Calculated properties

* Ca$_2$Rh$_3$As (R$\bar{3}$m, #166), biaxial ε$_∥$ = -0.5%, (0001) plane: TPSS electronic density of states near the Fermi level (within about 0.2 eV) 0.519 states/eV per atom
* ordered Hf$_{0.5}$Ti$_{0.5}$Te$_2$ (P2/m, #10), at 6 GPa: HSE06+D3(BJ) electronic density of states near the Fermi level (within about 0.2 eV) 0.238 states/eV per atom
* Hf$_4$GaGeC$_2$ (P$\bar{6}$m2, #187): DFT-LDA electronic density of states near the Fermi level (within about 0.2 eV) 0.334 states/eV per atom
* VRh (Cmmm, #65), biaxial ε$_∥$ = +1.5%, (100) plane: HSE06 hybrid DFT electronic density of states near the Fermi level (within about 0.2 eV) 0.218 states/eV per atom, average band velocity magnitude at E$_F$ 4.414 10⁵ m/s, strain energy 8.608 meV per atom, average in-plane normal stress (+ tensile, − compressive) 6.907 GPa
* Ca$_2$La$_4$Sn$_2$ON (I4/mmm, #139): TPSS electronic density of states near the Fermi level (within about 0.2 eV) 0.668 states/eV per atom
* TaMoRuPt (Pmmm): DFT-LDA electronic density of states near the Fermi level (within about 0.2 eV) 0.744 states/eV per atom, average band velocity magnitude at E$_F$ 5.631 10⁵ m/s
* ScNi$_2$Ga$_2$ (I4/mmm, #139): DFT-LDA electronic density of states near the Fermi level (within about 0.2 eV) 0.684 states/eV per atom
* Zr3NiCu2Al3 (P-62m): HSE06 hybrid DFT electronic density of states near the Fermi level (within about 0.2 eV) 0.293 states/eV per atom, Hill-averaged shear modulus G$_H$ 76.99 GPa, polycrystalline Young's modulus (Hill) 193.7 GPa, elastic modulus C$_{11}$ 221.3 GPa, elastic modulus C$_{12}$ 81.00 GPa, elastic modulus C$_{13}$ 102.3 GPa